Within r2SCAN+rVV10, a neutral Al vacancy in In3AlSb4 [P-43m] (Al-rich) is found to have a ΔEf of 2.6 eV.

Within DFT-r2SCAN, a MoMnAs2(101) slab [P2_1/m, #11] (slab: large) is found to have a r2SCAN-calculated hydrogen adsorption energy ΔE_H of -0.10 eV, an OH adsorption energy (r2SCAN) of -0.769 eV and a r2SCAN adsorption energy of H relative to that of OH of 0.66 eV.

Measurements on LiTaO3 (3m, R3c) find a density of 7.45 g/cm³ (single crystal). Measurements on LiTaO3 (R3c) find a smallest direct gap of 4.9 eV (298 K) and a band gap of 4.8 eV. Within DFT-HSE06, ilmenite-type lithium tantalate is found to have a calculated minimum direct energy gap of 6.20 eV, a calculated E_gap with SO coupling of 6.15 eV, a calculated density of 6.96 g cm⁻³ and an E_compound − E_competing phases of 46 meV/atom.

Ca2Ni9Ga [Cmmm, #65] was studied in DFT-r2SCAN, where its heat of formation equals -0.2 eV/atom.

A neutral Zn vacancy in HgZnTe2 [P-4m2] (Zn-rich) was studied in r2SCAN+rVV10, where its ΔEf equals 1.8 eV.

Within DFT-r2SCAN, Ag2HgSiSe4 [Pmn2_1, #31] is found to have a heat of formation of -0.3 eV/atom.

Within DFT-r2SCAN, monocalcium aluminate (CaAl2O4) [P2_1/m, #11] is found to have a static permittivity εs in the screened Coulomb potential of a point charge of 9.8.

Sc2Ni3Ru [P6_3/mmc, #194] was studied in DFT-r2SCAN (remark: the magnetic order is undecided), where its magnetization M equals 0.1 μB per atom.

Within DFT-r2SCAN, LaNi6Ge4 [P-6m2, #187] is found to have a magnetization M of 0.0 μB per atom.

Within DFT-r2SCAN, Ba3Fe2O6 [P2_1/c, #14] is found to have an average surface energy of the equilibrium crystal shape of 0.66 J/m2, a surface area fraction of the dominant form on the equilibrium crystal shape of 32 %, a flatness of the equilibrium crystal shape of 1.193, an elongation of the crystal's equilibrium form of 1, a Wulff crystal sphericity of 0.90 and an energy of formation of a 5 nm nanocrystal of -2.328 eV/atom.

A potassium interstitial in rutile titania was studied in r2SCAN, against HSE06's band edges, where its donor ionization energy equals 0.21 eV and its energy separation between the deepest defect level and the nearest band edge equals 0.21 eV.

Within r2SCAN+rVV10, Rb2SbBr5 [I4mm, #107] is found to have a heat of formation of -1.4 eV/atom.

Within DFT-r2SCAN, Sm2RhGe3 [P6/mmm, #191] (remark: 4f levels left out) is found to have a calculated bandgap of 0.0 eV.

Within DFT-r2SCAN, the (11-21) surface of PrAg2Al3 [P6/mmm] is found to have a surface energy per unit area of 1.2 J/m2.

a Ba2CuO2I(10-1) slab [P2_1/m, #11] was studied in DFT-r2SCAN, where its surface energy per unit area equals 0.3 J/m2.

The (103) surface of FeCuAl [P4/nmm] (slab: large) was studied in RPBE, where its O adsorption energy (RPBE) equals -0.673 eV.

Within DFT-r2SCAN, Ti18Pt42O [C2/m, #12] (spin-restricted) is found to have a calculated density of 16.28 g cm⁻³, an E_coh of 6.18 eV/atom and an electronic DOS g(EF) of 0.422 per eV per atom.

Within DFT-r2SCAN, a neutral Cu vacancy in Cu3Au4In [I4/mmm] is found to have a change in total cell magnetization due to one vacancy of 0.00 μ_B.

Within DFT-r2SCAN, a CuAu7(110) slab [Fm-3m, #225] is found to have a vacuum work function of 5.0 eV.

Within DFT-r2SCAN, a La3Cu2(10-11) slab [R-3, #148] is found to have a surface energy per unit area of 0.8 J/m2.

In11TiW12O48 [Cmmm, #65] was studied in r2SCAN+U, where its heat of formation equals -2.1 eV/atom.

BaTbAgTe3 [Cmcm, #63] was studied in DFT-HSE06 (remark: 4f levels left out), where its calculated minimum direct energy gap equals 1.65 eV and its calculated E_gap with SO coupling equals 1.13 eV.

a cubic scandia(111) slab was studied in DFT-r2SCAN, where its E_vac − E_VBM (semilocal DFT) equals 6.76 eV and its CBM depth below vacuum (semi-local functional) equals 2.32 eV.

Ag2MgGeO4 [Pc, #7] was studied in DFT-r2SCAN, where its calculated density equals 5.67 g cm⁻³, its E_compound − E_competing phases equals 39 meV/atom and its E_coh equals 4.32 eV/atom.